Calculated properties

| Crystal | Space group | System | Method | Result |
|---|---|---|---|---|
| Ba2HgTe3 | No. 62 | temperature: 300 | DFT (r2SCAN) | lattice thermal conductivity along the c axis at 300 K (BTE, r2SCAN) 0.45 W/m-K |
| Li2AgCu3O6 | No. 12 | - | r2SCAN+U | shear modulus 33 GPa; Young's modulus E 87 GPa |
| BeSiP2 | No. 21 | (110) surface | DFT (r2SCAN) | specific surface energy 1.3 J/m2 |
| LiCu2AlS4 | I-4 | (100) surface | DFT (r2SCAN) | specific surface energy 0.5 J/m2 |